{"formula": "ZnSnBr6", "sg": "R-3, rhombohedral", "xc": "PET-MAD-S 1.6+D3(BJ) (machine-learned potential)", "remark": "without LO-TO splitting", "highest phonon wavenumber at q = 0 (without LO–TO splitting) [cm⁻¹]": 198}
{"formula": "MoSi2-type Ti2Pd", "sg": "I4/mmm", "xc": "LDA", "DOS near E_F (about ±0.2 eV) [states/eV per atom]": 0.614, "Fermi velocity averaged over the Fermi surface [10⁵ m/s]": 4.151}
{"formula": "Ca2AlTaO6", "sg": "Fm-3m", "xc": "LDA", "theoretical electronic band gap [eV]": 3.51}
{"formula": "In3TiAl2Sb6", "sg": "Pmm2", "xc": "PBEsol", "ΔH_f [eV per atom]": 0.00}
{"formula": "AgK2Rb2F5", "sg": "C2/m", "xc": "PBEsol", "ε_s": 9.0}
{"formula": "LiCaBN2", "sg": "I-4m2, tetragonal", "xc": "PBEsol", "ΔH_f [eV per atom]": -1.03}
{"formula": "BeAg2GeS4", "sg": "I-42m, tetragonal", "case": "in the unit cell of BeAg2SnS4", "xc": "r²SCAN", "theoretical electronic band gap [eV]": 0.96}
{"formula": "As5P3", "sg": "P3m1, trigonal", "case": "+3% uniaxial strain parallel to [11-20]", "xc": "HSE06+D3(BJ)", "DOS near E_F (about ±0.2 eV) [states/eV per atom]": 0.129, "strain energy [meV/atom]": 7.831, "longitudinal stress in uniaxial tension (+) or compression (−) [GPa]": 3.862}
{"formula": "TiRh5", "sg": "Cmmm, orthorhombic", "case": "under 5 GPa pressure", "xc": "r²SCAN", "unit-cell edge length a [angstrom]": 3.781, "unit-cell edge length b [angstrom]": 11.42, "unit-cell parameter c [angstrom]": 3.790, "density ρ [g/cc]": 11.41, "mean nearest-neighbour (NN) spacing [angstrom]": 2.667, "shortest Ti nearest-neighbour distance [angstrom]": 2.662}
{"formula": "AuCuZnAl", "sg": "F-43m, cubic", "xc": "LDA", "volume per atom [Å³ per atom]": 13.8}
{"formula": "V5Cr3", "sg": "R32", "xc": "r²SCAN", "DOS near E_F (about ±0.4 eV) [states/eV per atom]": 1.083, "Γ-point frequency of the computational cell's topmost phonon branch [cm⁻¹]": 318.9, "ΔE_mix vs. Pm-3n Cr and Pm-3n V [meV/atom]": -5.916}
{"formula": "InAl2N3", "sg": "P3m1, trigonal", "case": "+2.25% equibiaxial strain in (10-10)", "xc": "r²SCAN", "remark": "doubtful", "ε_s": 10.0}
{"formula": "Mg2CuGaSe4", "sg": "I-42m", "xc": "r²SCAN", "unit-cell edge length a [angstrom]": 5.778, "unit-cell parameter c [angstrom]": 11.51, "density ρ [g/cc]": 4.303, "mean nearest-neighbour (NN) spacing [angstrom]": 2.465}
{"formula": "Y2SbO2", "sg": "I4/mmm, tetragonal", "xc": "LDA", "ΔH_f [eV per atom]": -3.01}
{"formula": "Hf5Co3", "sg": "P4/mmm, tetragonal", "xc": "PBEsol", "ΔH_f [eV per atom]": -0.28}
{"formula": "Ta2Nb2CN", "sg": "P3m1, trigonal", "xc": "r²SCAN", "remark": "without LO-TO splitting", "highest phonon wavenumber at q = 0 (without LO–TO splitting) [cm⁻¹]": 634}